DFT results

Crystal; Space group; Case; Method; Remark; Result
clean (10-10)-oriented AlN surface; -; "F atom (bonded to C, and to Al of the surface; F-C 1.43 Å, F-surface Al 1.97 Å) of intact adsorbed hexafluoroacetylacetone (enol), coverage 1.08 per nm²"; r²SCAN on r²SCAN+rVV10 geometries; at best metastable, as a reacted form is lower; "ground-state partial charge on F from Bader analysis -0.72 e; final-state Bader charge of F, including the core-hole charge -0.01 e; Bader electron gain ΔN of the adsorbate in response to core ionization (overestimates the transferred charge) 0.16"
ScCp2Cl adsorbed on Al/Sc-terminated Al3Sc(111) precovered with 2.5 (Cp) per nm²; -; 2.03 nm² cell; optB88-vdW//rev-vdW-DF2; "the same calculation in rev-vdW-DF2 missed its lab check on clean surfaces; an adsorbed state may be short-lived"; "E_ads (negative if bound) -1.22 eV; ΔE_ads relative to the clean surface (positive = weaker adsorption) 0.29 eV"
an O vacancy near the interface of nitrided SiO2 on the polar faces of 4H-SiC; -; 5.6 Å into the amorphous SiO2 from interface 1, the Si face, (0001), of 4H-SiC against nitrided SiO2, total charge 0, reaction: Si-Si + HF → Si-F + H-Si; RPBE + transition-state theory with a kT/h prefactor; "one path at one site in one model; may include a change elsewhere in the stack; more than one step, with one saddle converged; not checked against measurements"; "log10 k_r (s⁻¹, ZPE-corrected, T = 125 °C) -33.5; log10 k_r (s⁻¹, ZPE-corrected, T = 400 °C) -14.3"
SiH3N(CH3)2 on Si-terminated PtSi(011) (cell axes b < a < c) pre-covered with 5.1 F/nm²; -; 1.58 nm² cell; r²SCAN+rVV10//rev-vdW-DF2; the same calculation in rev-vdW-DF2 missed its lab check on clean surfaces; "E_ads (negative if bound) -0.79 eV; ΔE_ads relative to the clean surface (positive = weaker adsorption) 0.84 eV"
activated complex through which WCl6 and GeH4 exchange ligands in the gas phase to form WHCl5 and GeH3Cl; -; singlet path; ωB97X-D3(BJ); -; "absolute frequency of the imaginary mode 127 1/cm; tungsten–germanium interatomic distance for the additional bond joining the reactants 3.24 angstrom; W–Ge Mayer BO (additional inter-reactant bond) 0.17; Hirshfeld partial charge summed over the first reactant's atoms -0.19 e"
ZrO2 with the antipolar Pbca structure; -; clamped to the polar phase's (011) plane at -1% biaxial strain, in its own lowest orientation; r²SCAN+rVV10; not checked against measurements; "minimum pseudocubic lattice parameter 5.036 angstrom; intermediate edge length of the pseudocubic cell 5.079 angstrom; longest pseudocubic lattice parameter 5.218 angstrom"
clean (110)-oriented InP surface; -; "O atom (in H2O; bonded to 2 H, and to In of the surface; donating an H bond to O) of reacted H2O2 (split into O (on P) and H2O (on In)), coverage 0.68 per nm²"; HSE06 ΔSCF on r²SCAN+rVV10 geometries; "not checked against measurements; other products may be lower"; O 1s core-level shift (CLS) referenced to the O with H and O as bonded neighbors in isolated gas-phase H2O2 -3.37 eV
hexagonal MoC; P-6m2; solute Ni atoms, rich limits set by the pure elements or spontaneous vacancies, ignoring other compounds; r²SCAN; this method missed its lab check; "equilibrium activation energy for diffusion by the Mo vacancy mechanism, relative to its most stable site (Mo-rich limit) 8.23 eV; equilibrium E_a for C-vacancy-assisted diffusion from the ground-state site, Mo-rich 4.62 eV; equilibrium E_a for Mo-vacancy-assisted diffusion from the ground-state site, C-rich 7.80 eV; equilibrium activation energy for diffusion by the C vacancy mechanism, relative to its most stable site (C-rich limit) 5.90 eV"
elementary step cyclo[C(CH3)(SiCl)CHCHCHCH]* → (MeCp)* + SiCl* on Si-terminated (210) HfSi in the b < c < a axis convention; -; -; rev-vdW-DF2; not checked against measurements; reaction energy with each species adsorbed separately -0.42 eV
an O vacancy with 2 N in place of 2 O beside it near the interface of amorphous Al2O3 on monolayer MoS2; -; 1.5 Å into the amorphous Al2O3 from interface 1; HISS; "one site in one model; includes a wider rearrangement of the stack; a lower structure may be missing; not checked against measurements"; passivation reaction energy (negative if exothermic) exchanging atoms with N2 molecules and O2 molecules (Fermi level at mid-gap of monolayer MoS2) 9.78 eV
unmodified gold (111); -; ordered monolayer of the alcohol C8H18O (R-OH → RO* + ½ H2, R = octyl); r²SCAN+rVV10 on rev-vdW-DF2 geometries; "this kind of calculation missed its lab check; without the herringbone reconstruction"; grafting density σ with minimum energy per molecule (σ = 3.92, 4.58 or 5.49) 5.49 molecules/nm²
1T-HfS2; P-3m1; Ti on Hf's site; DD-RSH-CAM; this method missed its lab check on levels; "ZPL (h⁺ capture at q = -1) 1.39 eV; Franck-Condon shift d_FC for capture of a hole by a center of charge -1 0.48 eV; ⟨ħω⟩ (h⁺ capture, initial q = -1) 36 meV; lower-bound Huang-Rhys factor for capture of a hole by the defect with charge -1 13.3; classical barrier for nonradiative hole capture in charge state -1 0.43 eV; emission peak energy for radiative hole capture in charge state -1 0.91 eV"
α-Ga2O3 (R-3c) with Ge on 3.12% of the Ga sites (1.3×10²¹ cm⁻³); -; periodic array of neutral dopants, at the undoped r2SCAN lattice, no spin-orbit coupling; HSE06 on r²SCAN geometries; this method missed its lab check; "optical effective mass along the c axis (undoped host, rigid bands, same electron concentration) 0.439 mₑ; basal-plane (⊥ c) electron conductivity mass of the pristine host under equivalent rigid-band n-type doping 0.414 mₑ"
HfZrO4; Pc; Sc on Hf's site next to interstitial H, polar orthorhombic phase, Hf and Zr in alternate (001) planes, charge -1, spin 1/2, about C1 symmetry, nucleus: O with 1 H at 1.00 Å, 1 Sc at 2.16 Å, 1 Zr at 2.24 Å and 1 Hf at 2.28 Å, 3.42 Å from the atom with the most spin; r²SCAN on HSE06 geometries; this charge is never the stable one; "¹⁷O quadrupole coupling constant -6.34 MHz; spin density integrated over the atom's Voronoi cell 0.063 electrons"
4H-SiC; -; complex of a missing Si atom and C on the Si site (VSi–CSi), on the hexagonal site of Si and the quasi-cubic site of Si, net spin 3 μB at charge -1 and 2 μB at charge -2; HSE; the spin is unsure; "charge-state transition level (-1/-2) referenced to the VBM 2.39 eV; charge-state transition level (-1/-2) under the CBM 0.75 eV"
wurtzite CdSe; -; F interstitial (F_i); DD-RSH-CAM; "a lower state may be missing; spin-orbit coupling matters here, and is left out; this method missed its lab check"; charge-state transition level (+1/-1) referenced to the VBM 0.61 eV